DFT results

bare monoclinic-phase HfO2 (-111) substrate, surface Hf atom (bonded to 6 O, and to F of the adsorbate; 1.6 Å below the adsorbate-free surface's top heavy atom; one of 3 alike) beside the adsorbed product of the step WF5* → WF4* + F* (earlier: WF6 dissociates at its bond to F), coverage = 0.76/nm2 by HSE06 ΔSCF on r2SCAN+rVV10 geometries (remark: its lab check passed, but had no case like this; its calibration, in a metal, may not carry over; the product may have lower forms; less sure for a transition metal in a compound) → core-level Hf 4f7/2 binding energy (from the vacuum level of the adsorbate-free surface, calibrated to one measured line) 21.78 eV